Ca2PBr in R-3m, #166 was studied in DFT-PBEsol, where its hole effective mass (harmonic mean over directions) equals 0.664 m₀, its shear modulus (VRH average) equals 23.64 GPa, its Young's modulus (Voigt–Reuss–Hill average) equals 58.77 GPa, its C11 equals 78.84 GPa and its C12 equals 23.09 GPa.

Within DFT-PBEsol, Ga4NAs2Sb in I-42m (remark: doubtful: the gap is so narrow that the bands may be inverted) is found to have a hole effective mass (harmonic mean over directions) of 0.597 m₀.

LiIrSe2 in P-3m1, #164 was studied in DFT-r2SCAN, where its hole effective mass (harmonic mean over directions) equals 0.724 m₀.

Within vdW-DF2, SrCdO2 in R-3m (remark: doubtful) is found to have a hole effective mass (harmonic mean over directions) of 0.929 m₀.